Computed values

YAG (yttrium aluminum garnet) [Ia-3d, #230], Au on the Al site, at the 24d position, 4 × O at ⟨d⟩ = 1.77 Å / hybrid DFT (HSE06) (remark: this charge state isn't settled) / shortest Au–O bond length, q = -1: 1.96 Å / Au dopant offset from the lattice site at q = -1: 0.56 Å / shortest Au–O bond length, q = -2: 1.98 Å / Au dopant offset from the lattice site at q = -2: 0.60 Å
GaN (gallium(III) nitride), Si on the Ga site complexed with a missing Ga atom, total spin moment of 2 μB in the 0 charge state and 1 μB in the -1 charge state / DD-r2SCAN + one-dimensional multiphonon theory with HSE06 coupling (remark: the spin is unsure; from an extrapolated curve; such values missed their lab check badly, and real capture can be far faster) / direct MPE electron capture cross section at 300 K (initial charge 0): 4.6e-24 cm²
bare NiSi (010) substrate (Pnma axes, b < a, c), Sn atom (in C6H18N3Sn; bonded to 3 N, and to Ni of the surface) of reacted Sn(NMe2)4 (split into C6H18N3Sn (on Ni and Si) and C2H6N (on Si)), adsorbed at a surface density of 0.44 × 10¹⁴ per cm² / RPBE ΔSCF on r2SCAN+rVV10 geometries (remark: its lab check passed, but had no case like this; the thin slab distorts; the surface is metastable, as it has a lower form; its calibration, in a metal, may not carry over; other products may be lower) / binding energy of the Sn 3d5/2 photoemission line (zero at the Fermi level, calibrated using one measured line): 486.01 eV
the aqueous conversion of [Mn(C2H7NO)(OH)(H2O)3]⁺ (octahedral, sextet, ligand bound by 1 alcohol OH and 1 amine N, protonated at coordinated alcohol O) to [Mn(C2H7NO)(OH)(H2O)2]⁺ (trigonal bipyramidal, sextet, ligand bound by 1 alcohol OH and 1 amine N, protonated at coordinated alcohol O), balanced by liquid water; ligand, in any protonation state: ethanolamine / LC-ωPBE-D3(BJ)/SMD//B3LYP-D4 with no outer waters (remark: not checked against measurements) / standard-state Gibbs free energy change (25 °C): -6.6 kJ/mol
CuCl(110), reaction Cu* + Cl* + pyridine(g) → Cu vacancy + CuCl(py)(g) (py = pyridine) at a top Cu atom (originally bonded to 3 Cl), 1.60 nm² cell / HSE06-D3(BJ)//r2SCAN+rVV10 (remark: not checked against measurements; the whole slab distorted, so it may not be the real surface) / ΔE_rxn per atom removed (overall reaction): 0.98 eV
amorphous Ga-Zn oxide (Ga:Zn = 2:1), Ga atom (bonded to 4 O; 3.17 Å from the defect) at an O vacancy (charge 0; the missing O was bonded to 2 Ga and 1 Zn; nearest metals Zn at 1.3 Å, Ga at 1.6 Å, Ga at 2.8 Å, Ga at 3.2 Å and Ga at 3.5 Å) / HSE06 on r2SCAN geometries (remark: such values missed their lab check; a learned potential made the glass; includes a lasting rearrangement of the glass) / ⁷¹Ga C_Q: 20.5 MHz
cubic Si (elemental silicon) [Fd-3m, #227], substitutional Re on the Si site at the 90° Shockley partial dislocation, Burgers vector 1/6⟨112⟩, line along ⟨110⟩, glide plane (111), core structure: glide set, with the double-period reconstruction, one defect per 15.4 Å of line / DFT (r2SCAN) (remark: not checked against measurements) / ε(0/-1) − E_VBM,bulk at the core: 0.21 eV / ε(0/-1) − E_VBM in the bulk: 0.21 eV
cubic TaC (tantalum monocarbide) [Fm-3m, #225], La on the Ta site, element-rich limits at μ_i = μ_i(pure element) or where a vacancy formation energy reaches zero, other compounds neglected / DFT (r2SCAN) (remark: not checked against measurements) / solution energy of La under Ta-rich conditions, relative to bulk La: 3.34 eV / solution energy of La under C-rich conditions, relative to bulk La: 2.71 eV
c-indium sesquioxide, C on the O site complexed with H at an interstitial site, spin state with total moment 0 μB for defect charge +3 and 1 μB for defect charge +2, metastable form of the defect at charge +3 / DD-r2SCAN (remark: it has rearranged away from the named sites; one charge is never the lowest (negative U); such values missed their lab check) / vertical emission energy for radiative capture of an electron by the defect in charge state +3: 0.44 eV / vertical optical ionization energy, electron to the conduction band, initial charge state +2: 3.05 eV
MoO2Br2* dissociation to MoOBr2* + O* on Si/Mo(321) with 5.4 Si atoms/nm², simulation cell of 1.11 nm² in the surface plane / rev-vdW-DF2 / d_TS(Mo-O), breaking bond: 2.59 Å / magnitude of the TS imaginary frequency with the slab atoms held fixed: 61 cm^-1 / net Bader charge of the adsorbate at the transition state: -3.13 e / ZPE correction to the forward barrier: -0.01 eV
amorphous In-Ga-Zn oxide (In:Ga:Zn = 2:3:1), Ga atom (bonded to 4 O; 2.68 Å from the defect) at interstitial H (charge -1; as a hydroxyl; nearest metals Zn at 2.3 Å, Zn at 2.4 Å, In at 2.6 Å, Ga at 2.6 Å and Ga at 2.7 Å) / HSE06 on r2SCAN geometries (remark: such values missed their lab check; a learned potential made the glass; metals trap two of the electrons, and in HSE06 such forms are almost never as stable as charge +1; includes a lasting rearrangement of the glass) / ⁷¹Ga C_Q: 8.9 MHz
hydroxylated ZrO2(-111) (monoclinic) with 2.3 terminal OH, 2.3 bridging OH and 2.3 H2O per square nanometre, reaction O-H* + SiH3(NiPr2) → O-SiH3* + HNiPr2 (first ligand exchange), 1.33 nm² slab cell / rev-vdW-DF2//r2SCAN+rVV10 (remark: not checked against measurements; other bonds change too) / adsorption energy before reaction (negative if bound): -0.79 eV / overall reaction energy, from separated reactants to separated products: -0.22 eV / E_rxn with the gaseous product still adsorbed, relative to the separated reactants: -1.12 eV / E_des (product): 0.90 eV
Si–Si bond scission by NH2O⁻ in water for the silicon model cluster SiH(SiH3)F–SiH3, explicit solvation by 3 further H2O, 1 mol dm⁻³ etchant, associative mechanism as an alternative to the lowest route found / DLPNO-CCSD(T)/CBS//B3LYP-D4 plus ωB97M-V/SMD solvation (remark: this method missed its lab check; rough, as a constrained structure stands in for a saddle) / largest free energy barrier at 25 °C measured from the reactants or any preceding minimum: 63.7 kJ/mol
cubic W (wolfram) [Pm-3n, #223], substitutional Sc impurity, most stable of the symmetry-inequivalent sites / DFT (r2SCAN) / Sc Bader charge: 1.40 e / Sc magnetic moment: 0 μB / relaxation volume: 2.6 Å³ / minimum Sc-W distance: 2.58 Å
solid Pd(C8H8F6NO2)2 (C8H8F6NO2 has SMILES COCCN=C(C=C([O-])C(F)(F)F)C(F)(F)F), crystalline molecular solid, P-1, 2 formula units per primitive unit cell, crystallographic disorder removed in the model / rev-vdW-DF2 (remark: this method missed its lab check on differences between like compounds) / zero-point energy difference (gas − solid): -3.6 kJ/mol
gas-phase protolytic ligand exchange between PtCl2(CO)2 and CH3C(O)OH forming Pt(CH3C(O)O)Cl(CO)2 and HCl / ωB97X-D3(BJ) / singlet TS entropy with respect to the isolated reactants (step 1 of 2, 298 K, 1 bar): -180.4 J/(mol K) / zero-point energy contribution to the transition-state enthalpy relative to the separated reactants (singlet pathway, step 1 of 2): 0.7 kJ/mol